With GGA-PBEsol, we obtain for CsSbS2 [R3m] a density of 4.677 g/cm³, a mean distance to the nearest neighbour of 2.931 Å, a lattice constant a of 4.048 Å, a lattice constant c of 23.93 Å and a mean distance from the Sb site to its 6 nearest neighbours of 2.778 Å.

Calculations on intermetallic TaNbAl [I4mm] with r²SCAN yield a resistivity at 300 K of 60.9 μΩ cm.

With PBEsol+D3(BJ), we obtain for AlNaRbCsH₆ [F4̄3m] a mean electronic relative permittivity of 3.669, a long-wavelength refractive index (mean over directions) of 1.915 and a birefringence (extraordinary less ordinary index) of 0.000.

With DFT-LDA, we obtain for CuAlBr4 [I-4] (remark: without LO-TO splitting) a highest zone-center phonon of 386 cm-1.

Calculations on zirconium molybdenum nitride (Zr₂Mo₃N₅) [P6̄m2] with optB88-vdW yield a calculated band gap of 0.00 eV.

Calculations on intermetallic Ni₇Ag [Fm3̄m] with MACE-MPA-0 (machine-learned potential) (remark: without LO-TO splitting) yield a highest zone-center phonon of 290 cm-1.

Calculations on Ac₄N₂Se₂O [Cm] with GGA-PBEsol yield a density of 7.355 g/cm³, a mean distance to the nearest neighbour of 2.569 Å, a lattice constant a of 14.38 Å, a lattice constant b of 4.178 Å, a lattice constant c of 9.973 Å and a β of the conventional cell of 123.2 °.

With HSE, we obtain for wurtzite BP (+1.5% biaxial strain in the (10-10) plane) a calculated band gap of 1.81 eV. When unstrained BP (adamantine, F-43m) is measured, the band gap is 2.0 eV (300 K).

With GGA-PBEsol, we obtain for ordered In₀.₂Ga₀.₈As₀.₂Sb₀.₈ [R3m] a volume of 28.5 Å³/atom.

With GGA-PBEsol, we obtain for intermetallic Hf₂Cu₃Ga [R3̄m] a volume of 14.8 Å³/atom.

Calculations on InGa3P2Sb2 [P-4m2] (-1% biaxial strain in the (001) plane) with GGA-PBEsol yield a volume of 25.2 Å³/atom.

Calculations on ordered Zn₀.₈Cd₀.₂S [I4̄m2] with PET-OMAD-S (machine-learned potential) yield a bulk modulus of 72 GPa.